DFT results

## reaction in which H$_2$O$_2$ oxidizes the Si-Si bond of the silicon model cluster SiH(SiH$_3$)$_2$-SiH$_3$ in water, stepwise oxidative pathway, 1 M etchant, 6 added explicit waters
PBE0-D3(BJ)/SMD//B3LYP-D4 results
remark: this method missed its lab check; the change with temperature is unreliable
log10 of the reaction rate per bond in 1/s from the Eyring equation at 80 °C with 1 M etchant: -4.6